Calculated properties

Within HSE06, NbMo2C (space group Cmcm) is found to have a softest optical mode frequency at q = 0 (negative if unstable) of 94.73 cm-1.

cubic Cu3P (space group Pm-3m) was studied in r²SCAN, where its softest optical mode frequency at q = 0 (negative if unstable) equals -107.7 cm-1.

Within r²SCAN, rhombohedral Zn5S3SeTe (space group R3m) is found to have a softest optical mode frequency at q = 0 (negative if unstable) of 37.02 cm-1.

Within PET-OMat-S (machine-learned potential), monoclinic GaAlBiSb (space group Cc) ([001], [010] shear strain component = +4.5%) is found to have a softest optical mode frequency at q = 0 (negative if unstable) of 42.39 cm-1.

Within GGA-PBEsol, monoclinic AgAuI2 (space group C2/m) is found to have a softest optical mode frequency at q = 0 (negative if unstable) of -33.96 cm-1, a one-third of the trace of the high-frequency dielectric tensor of 6.607 and a static refractive index n(0) averaged over directions of 2.570.

monoclinic AlIn3NP3 (space group Cm) ([100], [010] shear strain component = +2.4%) was studied in GGA-PBEsol, where its softest optical mode frequency at q = 0 (negative if unstable) equals 52.04 cm-1.

cubic PdIn2 (space group Fm-3m) was studied in SevenNet-l3i5 (machine-learned potential), where its softest optical mode frequency at q = 0 (negative if unstable) equals 112.8 cm-1.

Within PET-OMAD-S (machine-learned potential), In3B2P2Sb3 (space group R3m) is found to have a softest optical mode frequency at q = 0 (negative if unstable) of 24.61 cm-1.

Within PET-MAD-S 1.6 (machine-learned potential), WAlS4 (space group C2/m) is found to have a softest optical mode frequency at q = 0 (negative if unstable) of 88.27 cm-1.

Within SevenNet-l3i5 (machine-learned potential), tetragonal MgAg2SnS4 (space group P-42m) is found to have a softest optical mode frequency at q = 0 (negative if unstable) of 34.53 cm-1.

Within r²SCAN, 2-MnP4 (space group P-1) (+2% biaxial strain in the (010) plane) is found to have a softest optical mode frequency at q = 0 (negative if unstable) of 173.2 cm-1.

orthorhombic VCrPt4 (space group Pmmm) (-3% strain applied along the [010] axis) was studied in SevenNet-l3i5 (machine-learned potential), where its softest optical mode frequency at q = 0 (negative if unstable) equals 58.63 cm-1.

Within GGA-PBEsol, CdZn2STe2 (space group I-4m2) (+3% uniaxial strain along [001]) is found to have a softest optical mode frequency at q = 0 (negative if unstable) of 37.62 cm-1.

trigonal Sn3S2Se4 (space group P-3m1) was studied in rVV10, where its softest optical mode frequency at q = 0 (negative if unstable) equals 20.69 cm-1.

trigonal Li3YSc2S3Te3 (space group P31m) was studied in r²SCAN, where its softest optical mode frequency at q = 0 (negative if unstable) equals 68.43 cm-1.

Within r²SCAN, Ca2ScRuO6 (space group Fm-3m) (remark: not the ground state) is found to have a softest optical mode frequency at q = 0 (negative if unstable) of -223.0 cm-1.